Simulation summary

With r²SCAN + T-matrix and Boltzmann transport, we obtain for the point defect Cd_C in 3C-CSi in F-43m (q = +1, 2S = 3, no scattering by free electrons or holes) (remark: this method missed its lab check on dopants that give free carriers; the defect's scattering is probably a little low; leaves out scattering by the defect's spin or reorientation; may not be converged in the phonon mesh) a lattice thermal conductivity at 300 K (1e17 defects/cm³) of 502 W/(m K), a lattice thermal conductivity at 300 K (1e18 defects/cm³) of 487 W/(m K), a lattice thermal conductivity at 300 K (1e19 defects/cm³) of 397 W/(m K) and a lattice thermal conductivity at 300 K (1e20 defects/cm³) of 184 W/(m K).